Calculations on a complex of a fluorine-for-nitrogen substitution and a phosphorus-for-nitrogen substitution in wurtzite gallium mononitride (P63mc, No. 186) (charge +1, spin 1/2, about C1 symmetry, nucleus: N with 4 Ga at 1.92 to 1.96 Å, 3.43 Å from the atom with the most spin, mean of 2 alike) with HSE06 hybrid DFT (remark: this charge is never the stable one; the sign means little, as η is near 1) yield a ¹⁴N nuclear quadrupole coupling constant of 0.32 MHz and an asymmetry parameter η of 0.97. Calculations on a complex of a carbon-for-nitrogen substitution and a silicon-for-boron substitution in cubic boron nitride (charge +1, spin 1/2, about C3v symmetry, nucleus: N with 4 B at 1.56 to 1.58 Å, 2.43 Å from the atom with the most spin, mean of 3 alike) with r²SCAN on HSE06 geometries (remark: probably depends on the cell's size) yield a ¹⁴N nuclear quadrupole coupling constant of 0.39 MHz and a site spin magnetisation (Voronoi-cell integration) of 0.057 electrons. With r²SCAN on HSE06 geometries, we obtain for a complex of a magnesium-for-silicon substitution and silicon on the nitrogen site in beta-trisilicon tetranitride (P63/m, No. 176) (charge -2, spin 1/2, on the N site with 3 Si at a mean 1.74 Å, about Cs symmetry, nucleus: N with 3 Si at 1.69 to 1.78 Å, 2.83 Å from the atom with the most spin, mean of 2 alike) a ¹⁴N nuclear quadrupole coupling constant of -2.30 MHz and a site spin magnetisation (Voronoi-cell integration) of 0.063 electrons. With HSE06 hybrid DFT, we obtain for a complex of a beryllium-for-aluminum substitution and a magnesium-for-aluminum substitution in w-aluminium nitride (charge -1, spin 1/2, about Cs symmetry, nucleus: N with 3 Al at 1.84 to 1.87 Å and 1 Mg at 2.01 Å, 3.38 Å from the atom with the most spin, mean of 2 alike) (remark: the sign means little, as η is near 1) a ¹⁴N nuclear quadrupole coupling constant of -0.48 MHz and an asymmetry parameter η of 0.90. Calculations on Al on Si's site next to Al on Si's site in Si2N2O (Cmc21) (charge -1, spin 1/2, about C1 symmetry, nucleus: N with 2 Si at 1.68 to 1.70 Å and 1 Al at 1.82 Å, 2.85 Å from the atom with the most spin) with r²SCAN on HSE06 geometries yield a ¹⁴N nuclear quadrupole coupling constant of -1.31 MHz and a site spin magnetisation (Voronoi-cell integration) of 0.049 electrons.